Simulation summary

According to PBE bands corrected to HSE06 with PBE electron-phonon scattering, in an energy-diffusion equation, a 10 um, 1E16/cm3 doped 3C-C drift region has a field at which the electron ionization coefficient α equals 10⁴ cm⁻¹ of 5.22 MV/cm.